DFT results

Crystal; Space group; Case; Method; Remark; Result
Sr-Rh-Ag compound Sr4RhAg2; C2/m; (110)-oriented surface, thickness t = 4.4 Å; MACE-MPA-0 (machine-learned potential); -; surface energy σ 0.50 J/m^2
barium lanthanum tantalum oxide Ba2LaTaO6; R-3; lithium at the tantalum position (LiTa), 1 out of 4; MACE-MPA-0+D3(BJ) (machine-learned potential); -; substitutional energy 12.57 eV
Ba-Sr-Ca-Mg compound Ba6SrCa5Mg4; C2/m; -; HSE06; -; calculated VBM–CBM gap 0.00 eV
Ta-Mo compound Ta5Mo2; R-3m; (0001)-oriented surface, thickness t = 13.0 Å; r2SCAN; -; calculated VBM–CBM gap 0.00 eV
Bi2Te3SeCl8; P1; -; rev-vdW-DF2; -; ΔEf -0.76 eV/atom
Tb-Ga compound TbGa2; P6/mmm; (11-20)-oriented surface, thickness t = 8.4 Å; PBEsol+U+SOC; doubtful: it includes the strain energy of another functional's geometry; surface energy σ 1.42 J/m^2
wurtzite-stannite CCdTS; -; zinc at the cadmium position (ZnCd), 1 out of 4; HSE06; -; calculated energy of the lowest unoccupied state relative to the highest occupied state 1.284 eV
(100)-oriented HfGeTe surface; P4/nmm; thickness t = 3.8 Å; rev-vdW-DF2; -; calculated VBM–CBM gap 0.00 eV
copper zinc germanide Cu9Zn2Ge; P4/mmm; cadmium at the zinc position (CdZn), 1 out of 8; r2SCAN; -; DOS within ~0.4 eV of EF 0.277 states/eV per atom
MnBiS2Cl; Pnma; neutral antisite bismuth on the manganese sublattice (BiMn), 40-atom host supercell, chemical potentials taken from the elemental phases; r²SCAN+rVV10; "not the ground state; doubtful: it includes the strain energy of another functional's geometry"; formation energy 2.89 eV
chromium palladium telluride CrPd14Te; P4/mmm; neutral antisite chromium on the palladium sublattice (CrPd) (site 2 of 5), 32-atom simulation cell; PBEsol; -; "mean outward relaxation of the nearest neighbours around the defect -0.031 angstrom; maximum atomic displacement in the host lattice 0.041 angstrom"
chromium aluminum fluoride CrAlF6; R-3; lead at the aluminum position (PbAl), 1 out of 4; PBEsol+DMFT; -; "long-time d-shell moment in the paramagnet (maximum over sites) 2.943 Bohr magnetons; max. instantaneous d moment 3.030 Bohr magnetons"
cesium gold germanide Cs3AuGe4; Pmmn; -; vdW-DF3-opt1; doubtful: it includes the strain energy of another functional's geometry; ΔEf -0.33 eV/atom
CaN6; Fddd; -; PBEsol; -; average volume per atom 13.0 Å^3/atom
Zr-Pt compound Zr3Pt4; R-3; palladium at the platinum position (PdPt) (site 1 of 3), 1 out of 16; r2SCAN; -; substitutional energy 0.55 eV
barium gold tin sulfide BaAu2SnS4; I222; (010)-oriented surface, thickness t = 7.7 Å; PBEsol; -; ionization potential (IP) 6.01 eV
Nb-Mo-Ir-Co compound NbMo3Ir6Co6; Imm2; -; r2SCAN; -; average volume per atom 13.4 Å^3/atom
lithium magnesium hydride LiMgH3; R-3; (11-20)-oriented surface, thickness t = 9.9 Å; r2SCAN; -; surface energy σ 0.65 J/m^2
BaAu11Zn; C2/m; In substituting for Au (next to 8 Au and 2 Zn), 4.55% In; BEEF-vdW; -; DOS within ~0.4 eV of EF 0.275 states/eV per atom
Cu2Sb-type manganese aluminum germanide; -; -; PBEsol+DMFT; -; "long-time d-shell moment in the paramagnet (maximum over sites) 2.113 Bohr magnetons; max. instantaneous d moment 2.687 Bohr magnetons"
Cu3AsS4; P-43m; cobalt at the arsenic position (CoAs), 1 out of 4; r²SCAN+rVV10; -; DOS within ~0.4 eV of EF 0.417 states/eV per atom
La-Co-Pd compound La6Co2Pd; -; (11-20)-oriented film, ~14 Å thick ({10-10} of the parent hexagonal lattice); MVS; -; DOS within ~0.2 eV of EF 1.140 states/eV per atom
BaCuSF; -; (100) film, about 8 Å thick, with Br for the outermost F; optB86b-vdW; -; calculated minimum direct band gap 1.663 eV
Ba-Pt-Au-Bi compound BaPtAuBi2; P21/m; (100)-oriented surface, thickness t = 10.0 Å; r2SCAN; -; E_vac − EF 3.64 eV
Mo2SSe2Te; Cm; freestanding sheet, 3-layer-thick film; rVV10; -; electron band mass 0.65 mₑ
Ba-Mg-Ag compound BaMgAg; Pnma; lead at the magnesium position (PbMg), 1 out of 8; r²SCAN+SOC; doubtful: it includes the strain energy of another functional's geometry; substitutional energy -0.98 eV
Nb-W-Mo compound NbW4Mo2; Fmm2; -; rev-vdW-DF2; -; DOS within ~0.2 eV of EF 0.449 states/eV per atom
Ba-Ag-Sn compound Ba5Ag2Sn; Fmmm; neutral barium vacancy (VBa) (site 1 of 3), 32-atom simulation cell; PBEsol; -; DOS within ~0.4 eV of EF 0.931 states/eV per atom
Fe-Co-Ni compound Fe14CoNi; Cmmm; neutral antisite cobalt on the iron sublattice (CoFe) (site 1 of 6), 32-atom simulation cell; r2SCAN; -; "mean outward relaxation of the nearest neighbours around the defect -0.021 angstrom; maximum atomic displacement in the host lattice 0.022 angstrom"
Rh-Pt compound Rh7Pt; Immm; -; r2SCAN; -; average volume per atom 13.9 Å^3/atom
titanium tantalum aluminum carbide Ti4TaAl2C3; R3m; sulfur at the carbon position (SC) (site 3 of 3), 1 out of 12; r2SCAN; -; "a-axis lattice constant 3.094 angstrom; unit-cell parameter c 48.60 angstrom; average distance from the dopant site to its 6 nearest neighbors 2.271 angstrom; atomic volume change ΔΩ/Ω0 1.438 %"
(110)-oriented half-Heusler HfPtPb surface; -; thickness t = 6.8 Å; PBEsol; -; surface energy σ 1.66 J/m^2